When the etch step (*O)3Si(OH) + HF(g) + HF(g) → (*O)3SiF + HF(g) + H2O(g) (HF replacing OH, with a second HF as the proton's relay) on a-SiO2 slab carrying 1.4 free OH per nm² of surface (at the Si that starts bonded to O at 1.62, O at 1.63, O at 1.65 and O at 1.66 Å, whose 1.62 Å bond breaks, 1.45 nm² cell) is calculated with HSE06-D3(BJ)//r²SCAN+rVV10 with a ωB97M-V cluster correction (remark: r2SCAN+rVV10 missed its lab check on barriers; a higher saddle may lie on the way; one patch of a glass that a learned potential made; one site of one small amorphous model; the barrier may be largely the molecule's release from another site; the surface is metastable, as it has a lower form), the activation energy from the adsorbed state is 1.11 eV, the barrier height relative to the separated reactants is -0.19 eV and the E_a,rev (from adsorbed products) is 0.67 eV. When the reaction N-H* + BEt3 → N-BEt2* + C2H6 (first ligand exchange) on β-Si3N4(0001) terminated with 6.0 NH2 and 6.0 NH groups per nm² (1.50 nm² cell) is calculated with rev-vdW-DF2//r²SCAN+rVV10 (remark: r2SCAN+rVV10 missed its lab check on barriers), the activation energy from the adsorbed state is 1.50 eV, the E_TS relative to the separated reactants is 0.60 eV, the activation barrier for the reverse reaction, starting from the adsorbed products is 2.27 eV and the overall ΔE‡ including the desorption step (greatest rise from any state to any that follows it) is 1.50 eV.